Computed values

AsSe2 in C2/m, sheet, 1 layer
functional: r2SCAN+D3(BJ)
electron effective mass m*: 0.36 m_0

hexagonal Na3Ba3As2Bi in P-62m
functional: optPBE-vdW
electron effective mass m*: 0.11 m_0